Task: estimate the r²SCAN result for Ti3Nb2MoB4 (P2/m).
Answer: magnetic moment 0.00 μB/atom